We ran r2SCAN+rVV10 on Ra2ThP2 (R-3m) and found that its formation energy per atom is -1.18 eV per atom. Experiment gives Cu2S (orthorhombic) a formation enthalpy of -79.5 kJ/mol (298 K). When copper(I) sulfide (Cu₂S) (R-3m, #166) is calculated with r2SCAN+rVV10, the formation energy per atom is -0.12 eV per atom. We ran DFT-r2SCAN on HfMnRh₂ (Fm-3m, #225) and found that its formation energy per atom is -0.83 eV per atom. When Co2AsO6 (Pnnm) is calculated with r2SCAN+U, the formation energy per atom is -1.14 eV per atom. When TlSrHfTaO6 (F-43m) is calculated with DFT-r2SCAN, the formation energy per atom is -3.04 eV per atom. We ran r2SCAN+rVV10 on CsK₂As (Fm-3m, #225) and found that its formation energy per atom is -0.48 eV per atom. In experiments on ZnTiO3 (R-3), the formation enthalpy is -2.681 eV/atom (298 K). When ilmenite-type zinc metatitanate (R-3, #148) is calculated with DFT-r2SCAN, the formation energy per atom is -2.65 eV per atom. We ran DFT-r2SCAN on alpha-NaFeO2-type SrHfN2 (R-3m) and found that its formation energy per atom is -1.60 eV per atom.